Calculated properties

compound; space group; method; remark; energy of mixing from Sc2IrNi3 and Sc2IrPt3 in the R-3m structure [meV/atom]
Sc₂IrNiPt₂; C2/m; DFT (PBEsol); doubtful: the cell and its end members may not have kept one structure; -60.19